Within r2SCAN+rVV10, UV2Se6 in C2/m, #12 is found to have a U 6d electron count per atom (filled states) of 2.7, a U 5f electron count per atom (filled states) of 2.8, a centre of gravity of the occupied U 5f states with respect to the Fermi energy of -0.82 eV, a V 3d electron count per atom (filled states) of 3.7, a centre of gravity of the occupied V 3d states with respect to the Fermi energy of -1.80 eV and a Se 4p electron count per atom (filled states) of 4.4.